Computed values

Rh (Fm-3m), A step (close-packed, with a square microfacet) on the (111) surface, unreconstructed, one layer high by LDA on rescaled PBEsol geometries (remark: not checked against measurements; not resolved from the numerical error) => A in the step energy per length β(w) = β$_{0}$ + A/w² (w = terrace width) 207 meV Å
Ir (Fm$\bar{3}$m, cubic), [11$\bar{2}$]-oriented open step edge on the (111) face, unreconstructed, one layer high by r²SCAN+rVV10 on rescaled PBEsol geometries (remark: not checked against measurements; not resolved from the numerical error) => A in the step energy per length β(w) = β$_{0}$ + A/w² (w = terrace width) 505 meV Å